Computed values

At the r2SCAN level, a defect pair of Ta replacing Hf and the N interstitial (Ta$_\text{Hf}$–N$_\text{i}$) in monoclinic hafnium(IV) oxide (charge 0, at a 3-fold site of O, C1 symmetry, atom: the defect's N, with 1 O, 1 Ta and 2 Hf as neighbours) shows a single-atom (Einstein) wavenumber (stiffest axis, with all other atoms held) of 795 cm-1, a single-atom (Einstein) wavenumber (middle axis, with all other atoms held) of 577 cm-1 and a single-atom (Einstein) wavenumber (softest axis, with all other atoms held) of 440 cm-1.
At the PBEsol at r²SCAN's lattice level, a defect pair of Sn at a substitutional site and a Si interstitial (Sn$_\text{Si}$–Si$_\text{i}$) in diamond cubic elemental silicon (Fd$\bar{3}$m) (charge +2, C2v symmetry, atom: the defect's Si, with 9 Si and 1 Sn as neighbours) shows a single-atom (Einstein) wavenumber (stiffest axis, with all other atoms held, 64-site cell, one k-point) of 253 cm-1.
According to PBEsol at r²SCAN's lattice, Si on C's site next to interstitial O in 4H-SiC (P63mc) (4H polytype, charge -2, Cs symmetry, atom: the defect's O, with 3 Si as neighbours) has a single-atom (Einstein) wavenumber (stiffest axis, with all other atoms held) of 652 cm-1.
At the r2SCAN level, F on O's site next to a vacancy of Si in α-quartz SiO2 (P3221) (charge -1, C1 symmetry, atom: the defect's O, with 1 O and 1 Si as neighbours) shows a single-atom (Einstein) wavenumber (stiffest axis, with all other atoms held) of 750 cm-1, a single-atom (Einstein) wavenumber (middle axis, with all other atoms held) of 573 cm-1 and a single-atom (Einstein) wavenumber (softest axis, with all other atoms held) of 271 cm-1.